Calculated properties

[MACE-MPA-0+D3(BJ) (machine-learned potential)] In2Ga2TeS3 (space group R3m) (remark: doubtful: the cell and its end members may not have kept one structure): energy of mixing from InGaS2 and InGaTe2 in the R3m structure = 40.56 meV/atom